Within r2SCAN on r2SCAN+rVV10 geometries, an O atom (in a molecule with no bond to the surface; bonded to C and Si; accepting an H bond from O; one of 3 alike) of intact adsorbed SiPh(OMe)3 on (101)-oriented α-cristobalite SiO2 with a single-silanol surface concentration of 4.9 × 10¹⁴ cm⁻² (at a coverage of 0.61/nm²) is found to have a ground-state Bader charge of O of -1.39 e, a Bader charge of O with the core hole (hole charge included) of -0.79 e, a screening electrons gained by the adsorbate with the core hole (Bader count, which overstates charge transfer) of 0.07 and a CLS_max − CLS_min for O 1s over like atoms (initial state) of 0.29 eV. A surface O atom (bonded to 2 Hf, and to B of the adsorbate; level with the adsorbate-free surface's top heavy atom) beside reacted B2H6 (rearranged) on HfO2(-111) (monoclinic, clean surface) (at a coverage of 0.76/nm²) was studied in r2SCAN on r2SCAN+rVV10 geometries (remark: other products may be lower), where its ground-state Bader charge of O equals -1.46 e and its Bader charge of O with the core hole (hole charge included) equals -0.87 e. Within r2SCAN, V(O) in sapphire (alumina) (charge 0, atom: O with 4 Al at 1.86 to 1.96 Å, 2.5 Å from the defect) (remark: the vacancy's electrons may be shared out unevenly) is found to have a ground-state Bader charge of O of -1.70 e and a shift in the QTAIM atomic charge of O from its value in the defect-free crystal of -0.03 e.